- GaPt$_6$Sn (space group I-42m, tetragonal): r2SCAN meta-GGA per-atom electron population of the occupied Pt(5d) states 9.0, E$_F$-referenced center of mass of the occupied Pt 5d partial DOS -3.38 eV, per-atom electron population of the occupied Ga(4s) states 1.3, E$_F$-referenced center of mass of the occupied Ga 4s partial DOS -6.65 eV, per-atom electron population of the occupied Ga(4p) states 2.1, E$_F$-referenced center of mass of the occupied Ga 4p partial DOS -4.79 eV
- Ba$_2$Ga$_2$Si$_2$Sr (space group Immm, orthorhombic): r2SCAN meta-GGA per-atom electron population of the occupied Si(3p) states 3.6, E$_F$-referenced center of mass of the occupied Si 3p partial DOS -2.00 eV
- In$_2$LaZr (space group P4/mmm, tetragonal): r2SCAN meta-GGA per-atom electron population of the occupied In(5s) states 1.1, E$_F$-referenced center of mass of the occupied In 5s partial DOS -5.69 eV, per-atom electron population of the occupied In(5p) states 2.1, E$_F$-referenced center of mass of the occupied In 5p partial DOS -2.19 eV
- Gd$_7$O$_{12}$ (space group R-3, rhombohedral): r2SCAN meta-GGA per-atom electron population of the occupied Gd(5d) states 1.2, E$_F$-referenced center of mass of the occupied Gd 5d partial DOS -2.53 eV, per-atom electron population of the occupied Gd(4f) states 7.0, E$_F$-referenced center of mass of the occupied Gd 4f partial DOS -2.41 eV, per-atom electron population of the occupied O(2p) states 4.8, E$_F$-referenced center of mass of the occupied O 2p partial DOS -1.95 eV
- Co$_4$FePt$_3$ (space group Immm, orthorhombic): r2SCAN meta-GGA per-atom electron population of the occupied Fe(3d) states 6.5, E$_F$-referenced center of mass of the occupied Fe 3d partial DOS -3.67 eV, per-atom electron population of the occupied Co(3d) states 7.7, E$_F$-referenced center of mass of the occupied Co 3d partial DOS -2.75 eV, per-atom electron population of the occupied Pt(5d) states 9.0, E$_F$-referenced center of mass of the occupied Pt 5d partial DOS -3.92 eV
- CoCsF$_6$Rh (space group Imma, orthorhombic): r²SCAN+U per-atom electron population of the occupied Cs(5p) states 6.0, occupied Cs 5p band center relative to the valence band maximum -7.04 eV, per-atom electron population of the occupied Co(3d) states 7.1, occupied Co 3d band center relative to the valence band maximum -2.26 eV, per-atom electron population of the occupied Rh(4d) states 7.1, occupied Rh 4d band center relative to the valence band maximum -2.09 eV
- Cl$_5$HgNp (space group P-1, triclinic): r²SCAN+rVV10 per-atom electron population of the occupied Hg(5d) states 9.9, occupied Hg 5d band center relative to the valence band maximum -5.51 eV, per-atom electron population of the occupied Np(6d) states 2.1, per-atom electron population of the occupied Np(5f) states 3.9, occupied Np 5f band center relative to the valence band maximum -0.83 eV, per-atom electron population of the occupied Cl(3p) states 5.3
- RbTlGa2Cl8 (space group R-3): r²SCAN+rVV10 per-atom electron population of the occupied Rb(4p) states 6.0, occupied Rb 4p band center relative to the valence band maximum -8.57 eV, per-atom electron population of the occupied Tl(6s) states 2.0, occupied Tl 6s band center relative to the valence band maximum -2.32 eV, per-atom electron population of the occupied Tl(6p) states 0.6, per-atom electron population of the occupied Ga(4s) states 0.8
- Cd$_2$NiO$_6$Te (space group P2$_1$/c, monoclinic): r²SCAN+U per-atom electron population of the occupied Te(5p) states 1.2, occupied Te 5p band center relative to the valence band maximum -5.51 eV, per-atom electron population of the occupied O(2p) states 5.2, occupied O 2p band center relative to the valence band maximum -2.56 eV
- Sc6GaAl (space group P4/mmm): r2SCAN meta-GGA per-atom electron population of the occupied Al(3p) states 2.8, E$_F$-referenced center of mass of the occupied Al 3p partial DOS -1.85 eV
- Y2Ga2Al (space group C2/m): r2SCAN meta-GGA per-atom electron population of the occupied Al(3p) states 2.1, E$_F$-referenced center of mass of the occupied Al 3p partial DOS -3.36 eV
- C$_6$H$_{16}$Cl$_6$N$_4$O$_4$Re (space group P-1, triclinic): r²SCAN+rVV10 per-atom electron population of the occupied N(2p) states 3.2, occupied N 2p band center relative to the valence band maximum -6.69 eV, per-atom electron population of the occupied H(1s) states 0.4, occupied H 1s band center relative to the valence band maximum -7.77 eV, per-atom electron population of the occupied Re(5d) states 4.9, occupied Re 5d band center relative to the valence band maximum -2.92 eV
- AlNVZr$_2$ (space group P4/mmm, tetragonal): r2SCAN meta-GGA per-atom electron population of the occupied Zr(4d) states 3.0, E$_F$-referenced center of mass of the occupied Zr 4d partial DOS -2.50 eV, per-atom electron population of the occupied V(3d) states 3.7, E$_F$-referenced center of mass of the occupied V 3d partial DOS -1.88 eV, per-atom electron population of the occupied Al(3p) states 2.4, E$_F$-referenced center of mass of the occupied Al 3p partial DOS -2.64 eV
- Ni$_4$RuSc$_5$ (space group P4/mmm, tetragonal): r2SCAN meta-GGA per-atom electron population of the occupied Sc(3d) states 1.9, E$_F$-referenced center of mass of the occupied Sc 3d partial DOS -2.18 eV, per-atom electron population of the occupied Ni(3d) states 8.9, E$_F$-referenced center of mass of the occupied Ni 3d partial DOS -2.06 eV, per-atom electron population of the occupied Ru(4d) states 7.6, E$_F$-referenced center of mass of the occupied Ru 4d partial DOS -2.09 eV
- Co$_4$La$_3$Si$_4$ (space group I-43m, cubic): r2SCAN meta-GGA per-atom electron population of the occupied Si(3p) states 2.9, E$_F$-referenced center of mass of the occupied Si 3p partial DOS -3.02 eV
- BaSr2Mg2 (space group Cmcm): r2SCAN meta-GGA per-atom electron population of the occupied Ba(5p) states 6.0, E$_F$-referenced center of mass of the occupied Ba 5p partial DOS -14.30 eV